Calculated properties

compound	case	theory	remark	result
Cl substituting for Al at the Σ5 (310)[001] symmetric tilt grain boundary in L12 Al₃Sc	solute coverage 1.89 atoms/nm²	DFT (r2SCAN)	-	minimum Cl-Al distance 2.25 angstrom; minimum Cl-Sc distance 2.58 angstrom; grain boundary expansion relative to the clean boundary, measured along the boundary normal 0.11 angstrom
junction of one Al-terminated and one Al₂-terminated θ-CuAl₂(110) electrode separated by a layer of Cl with an areal density of 8.2 atoms nm⁻²	stack given from the bottom upwards, close-packed rows aligned	DFT (r2SCAN)	an idealized interface	minimum Cl-Al distance 2.26 angstrom; minimum Cl-Cu distance 3.55 angstrom